crystal  space group  case  theory  remark  result
NiZrF6  Fm-3m  -0.75% biaxial strain in the (001) plane  HSE  -  largest spin moment on one atom 1.817 μB; energy relative to the unstrained cell 1.340 meV/atom; mean in-plane stress, positive in tension -1.820 GPa
MnMgTeO6  No. 149  -  GGA-PBEsol  not the ground state  largest spin moment on one atom 2.464 μB